formula  space group  theory  formation energy [eV per atom]
ordered Pb2SnSe0.5S0.5Te2  C2  optPBE-vdW  -0.44
Si3Ge  C2/m  SOGGA11  0.02
TiPdZn2  Pmmn  DFT-r2SCAN  -0.41
Au8 Ni1  I4/mmm  DFT-HSE06  0.06
MgRh2NiC  P4/mmm  DFT-r2SCAN  -0.28
Cd6Se2TeS3  P1  GAM  -0.51
Pd8 Zr1  I4/mmm  r2SCAN+SOC  -0.45
Li5 O6 Rb1  Imm2  DFT-r2SCAN  -1.38